Computed values

[r2SCAN-D4//ωB97X-D3(BJ)] the gas-phase dissociative electron attachment e⁻ + MoO2Cl(OH) → MoOCl(OH) + O⁻ (remark: not checked against measurements): reaction threshold energy from thermochemistry at 0 K = 5.12 eV
[PBE0-D3(BJ)//ωB97X-D3(BJ)] gas-phase ion-pair formation e⁻ + IrCp(CO)(N2) → Ir(CO)(N2)⁺ + Cp⁻ + e⁻ (remark: not checked against measurements): reaction threshold energy from thermochemistry at 0 K = 10.08 eV
[B2GP-PLYP-D3(BJ)//ωB97X-D3(BJ)] the gas-phase dissociative electron attachment e⁻ + La(SiH3)Cl2 → LaCl2 + SiH3⁻ (remark: not checked against measurements): reaction threshold energy from thermochemistry at 0 K = 1.07 eV
[r2SCAN-D4//ωB97X-D3(BJ)] gas-phase dissociative electron attachment e⁻ + MoMe(CO)2 → Mo(CO)2⁻ + CH3 (remark: not checked against measurements): reaction threshold energy from thermochemistry at 0 K = 1.08 eV
[PBE0-D3(BJ)//ωB97X-D3(BJ)] ion-pair dissociation of gaseous IrS into Ir⁺ and S⁻ by electron impact (remark: not checked against measurements; includes a large, rough spin-orbit shift; a ground state's spin is unsure): reaction threshold energy from thermochemistry at 0 K = 11.00 eV
[B2GP-PLYP-D3(BJ)//ωB97X-D3(BJ)] electron-impact ion-pair formation from gas-phase Ni(OH)2 yielding Ni(OH)⁺ and OH⁻ (remark: not checked against measurements): reaction threshold energy from thermochemistry at 0 K = 10.75 eV
[PBE0-D3(BJ)//ωB97X-D3(BJ)] gas-phase dissociative electron attachment e⁻ + GaCl(NMe2) → Ga(NMe2) + Cl⁻ (remark: not checked against measurements): reaction threshold energy from thermochemistry at 0 K = -0.98 eV
[r2SCAN-D4//ωB97X-D3(BJ)] gas-phase dissociative ionization e⁻ + Ru(allyl)Br(CO)3 → RuBr(CO)3 + allyl⁺ + 2 e⁻ (remark: not checked against measurements): reaction threshold energy from thermochemistry at 0 K = 10.74 eV
[PBE0-D3(BJ)//ωB97X-D3(BJ)] appearance of Cl⁺ from gaseous BaCl2 under electron impact (co-products: BaCl + 2 e⁻) (remark: not checked against measurements): reaction threshold energy from thermochemistry at 0 K = 17.89 eV
[PBE0-D3(BJ)//ωB97X-D3(BJ)] the gas-phase ion-pair formation e⁻ + NbH4 → NbH3⁺ + H⁻ + e⁻ (remark: not checked against measurements): reaction threshold energy from thermochemistry at 0 K = 10.11 eV
[PBE0-D3(BJ)//ωB97X-D3(BJ)] the gas-phase dissociative electron attachment e⁻ + HNEtMe → CH2NHMe⁻ + CH3, parent molecule: ethylmethylamine (remark: not checked against measurements): reaction threshold energy from thermochemistry at 0 K = 3.99 eV
[PBE0-D3(BJ)//ωB97X-D3(BJ)] gas-phase dissociative ionization e⁻ + AuMe(CO) → Au(CO)⁺ + CH3 + 2 e⁻ (remark: not checked against measurements): reaction threshold energy from thermochemistry at 0 K = 11.03 eV
[CCSD(T)//ωB97X-D3(BJ)] electron ionization of gaseous V(SH)2 with neutral loss of V(SH) to leave SH⁺ and 2 free electrons (remark: not checked against measurements): reaction threshold energy from thermochemistry at 0 K = 13.91 eV
[r2SCAN-D4//ωB97X-D3(BJ)] gas-phase dissociative ionization e⁻ + Ga(NEt2)2 → Ga(NEt2) + NEt2⁺ (rearranged) + 2 e⁻ (remark: not checked against measurements): reaction threshold energy from thermochemistry at 0 K = 6.28 eV
[PBE0-D3(BJ)//ωB97X-D3(BJ)] gas-phase dissociative electron attachment e⁻ + TaCl4(SMe) → TaCl4 + SMe⁻ (remark: not checked against measurements): reaction threshold energy from thermochemistry at 0 K = 1.04 eV
[CCSD(T)//ωB97X-D3(BJ)] dissociative electron attachment to gas-phase InI2 yielding InI⁻ + I (remark: not checked against measurements): reaction threshold energy from thermochemistry at 0 K = 0.22 eV
[CCSD(T)//ωB97X-D3(BJ)] dissociative ionization of gaseous C2H5I by electron impact to give rearranged CH2ICH2⁺, neutral H and 2 outgoing electrons, parent molecule: iodoethane: reaction threshold energy from thermochemistry at 0 K = 11.40 eV
[B2GP-PLYP-D3(BJ)//ωB97X-D3(BJ)] gas-phase dissociative ionization e⁻ + Ta(NtBu)(NMe2) → Ta(NMe2)⁺ + NtBu + 2 e⁻ (remark: not checked against measurements; a ground state's spin is unsure): reaction threshold energy from thermochemistry at 0 K = 12.79 eV
[PBE0-D3(BJ)//ωB97X-D3(BJ)] gas-phase dissociative ionization e⁻ + LiMe → Li⁺ + CH3 + 2 e⁻ (remark: not checked against measurements): reaction threshold energy from thermochemistry at 0 K = 7.41 eV
[r2SCAN-D4//ωB97X-D3(BJ)] gas-phase dissociative electron attachment e⁻ + MoCl4(OtBu) → MoCl4⁻ + OtBu (remark: not checked against measurements): reaction threshold energy from thermochemistry at 0 K = 0.00 eV
[r2SCAN-D4//ωB97X-D3(BJ)] gas-phase dissociative electron attachment e⁻ + TiCl2(NEtMe) → TiCl(NEtMe) + Cl⁻ (remark: not checked against measurements): reaction threshold energy from thermochemistry at 0 K = 1.40 eV
[ωB97M-V//ωB97X-D3(BJ)] the gas-phase dissociative electron attachment e⁻ + Ir(thd) → Ir⁻ + thd, thd: 2,2,6,6-tetramethyl-3,5-heptanedionato (remark: not checked against measurements): reaction threshold energy from thermochemistry at 0 K = 1.81 eV
[CCSD(T)//ωB97X-D3(BJ)] appearance of H⁺ from gaseous SiH2(NH2)2 under electron impact (co-products: SiH(NH2)2 + 2 e⁻) (remark: not checked against measurements): reaction threshold energy from thermochemistry at 0 K = 17.58 eV
[B2GP-PLYP-D3(BJ)//ωB97X-D3(BJ)] gas-phase dissociative ionization e⁻ + BMe2(NEt2) → BMe(NEt2) + CH3⁺ + 2 e⁻ (remark: not checked against measurements): reaction threshold energy from thermochemistry at 0 K = 14.04 eV